DFT results

| formula | symmetry | functional | orientationally averaged effective hole mass (harmonic average) [m0] |
|---|---|---|---|
| Be3PbS4 | P-43m | PBEsol+D3(BJ) | 0.541 |